First-principles data

compound & space group & method & remark & result \\
\hline
LiMgGe & Pmmn & r²SCAN & - & formation enthalpy -0.3 eV/atom \\
ThCr2Si2-type SmCo₂Si₂ & - & r²SCAN & - & minimum Co–Si interatomic distance 2.26 Å; minimum Sm–Si interatomic distance 3.04 Å \\
Y₂ZnSb₄ & P4̄m2 & r2SCAN+rVV10 & metallic, and in good metals electrons carry most of the heat & electronic thermal conductivity at room temperature from the Wiedemann–Franz law (r2SCAN) 29 W/m-K; bulk/shear modulus ratio 1.96; compressional wave velocity 4.09 km/s; transverse elastic wave velocity vt 2.25 km/s; average sound speed v_avg 2.51 km/s; Debye characteristic temperature 252 K; κph,min 0.54 W/m-K \\
Ba₃BiTe & P2₁/m & r2SCAN+rVV10 & - & main component Vzz of the EFG tensor at Bi -17.3 ×10²¹ V/m²; quadrupole asymmetry parameter for bismuth 0.09; magnitude of the Bi quadrupole coupling constant 177 MHz; highest zero-field quadrupole resonance frequency of the Bi nuclei 29.4 MHz; main component Vzz of the EFG tensor at Te 1.56 ×10²¹ V/m²; quadrupole asymmetry parameter for tellurium 0.51 \\
Sc₅Ge₄ & Pnma & r²SCAN & - & average Bader volume of Sc 11.9 Å3; average Bader volume of Ge 29.6 Å3 \\
Sc₃ZrSn₂C₂ & P3m1 & r²SCAN & - & orbital-resolved DOS at EF for Sc 3d (eV⁻¹ per Sc atom) 0.64; orbital-resolved DOS at EF for Zr 4d (eV⁻¹ per Zr atom) 0.43; orbital-resolved DOS at EF for Sn 5s (eV⁻¹ per Sn atom) 0.022; orbital-resolved DOS at EF for Sn 5p (eV⁻¹ per Sn atom) 0.22; orbital-resolved DOS at EF for C 2p (eV⁻¹ per C atom) 0.032 \\
LaMg₂Ni₉ & R3̄m & r²SCAN & - & imaginary part of the interband dielectric function at 3 eV 10; imaginary part of the interband dielectric function at 5 eV 8.5 \\
Cs₄AuH₂Cl & P2/m & r2SCAN+rVV10 & - & volume 37 Å³ per atom \\
TaNi2Se6 & C2/m & r2SCAN+rVV10 & - & plasma frequency 2.05 eV; square root of the mean-square Fermi velocity 3.09 ×10⁵ m/s; product of electrical resistivity ρ and carrier mean free path λ 42.8 ×10⁻¹⁶ Ω m²; lowest plasma frequency ωp 1.27 eV; ħω_p (max) 2.92 eV; ρλ product along the best axis 25.6 ×10⁻¹⁶ Ω m² \\
CaMg2Zn & Cmcm & r²SCAN & - & optical absorption per unit volume of a small spherical particle in water between 400 and 700 nm 14 μm²/μm³; optical absorption per unit volume of a small spherical particle in water between 700 and 1350 nm 4.3 μm²/μm³ \\
Cs₃ReCl₈ & P6₃mc & r2SCAN+rVV10 & - & magnitude of the Re quadrupole coupling constant 951 MHz; highest zero-field quadrupole resonance frequency of the Re nuclei 285 MHz \\
Ni₆BP₂ & P6̄2m & r²SCAN & - & orbital-resolved DOS at EF for Ni 3d (eV⁻¹ per Ni atom) 0.22; orbital-resolved DOS at EF for B 2p (eV⁻¹ per B atom) 0.090; orbital-resolved DOS at EF for P 3p (eV⁻¹ per P atom) 0.19 \\
MnPd₉Ga₂ & P4/mmm & r²SCAN & - & plasma frequency 3.19 eV; square root of the mean-square Fermi velocity 2.79 ×10⁵ m/s; product of electrical resistivity ρ and carrier mean free path λ 15.8 ×10⁻¹⁶ Ω m²; lowest plasma frequency ωp 2.49 eV; ħω_p (max) 3.49 eV; ρλ product along the best axis 13.8 ×10⁻¹⁶ Ω m² \\
Ti2Fe2Co2GaAl & P-4m2 & r²SCAN & - & bulk elastic modulus 210 GPa \\
Y₄Rh₇Bi₆ & Im3̄m & r²SCAN & - & imaginary part of the interband dielectric function at 0.5 eV 62; imaginary part of the interband dielectric function at 0.75 eV 42; imaginary part of the interband dielectric function at 1 eV 31; imaginary part of the interband dielectric function at 1.25 eV 25; imaginary part of the interband dielectric function at 1.5 eV 25; imaginary part of the interband dielectric function at 2 eV 18 \\
Zr₆MoPd & I4/mmm & r²SCAN & - & plasma frequency 3.66 eV; square root of the mean-square Fermi velocity 2.96 ×10⁵ m/s; product of electrical resistivity ρ and carrier mean free path λ 12.6 ×10⁻¹⁶ Ω m²; lowest plasma frequency ωp 2.93 eV; ħω_p (max) 3.97 eV; ρλ product along the best axis 11.2 ×10⁻¹⁶ Ω m² \\